SiC (silicon carbide) (P3m1), at 2.5 GPa; DFT-PBEsol; lattice constant a: 3.069 Å; lattice constant c: 12.55 Å; density: 3.251 g/cm³; mean distance to the nearest neighbour: 1.879 Å; shortest distance from Si to its first shell of neighbours: 1.878 Å; longest distance from Si to its first shell of neighbours: 1.887 Å; vs measured: SiC (alpha, wurtzite, P63mc) at ambient pressure: density = 3.21 g/cm³ (300 K)
NbIn$_3$ (Fm$\bar{3}$m); DFT-PBE (remark: doubtful: the cell and its end members may not have kept one structure); energy of mixing from Nb and In in the Im-3m structure: 536.7 meV/atom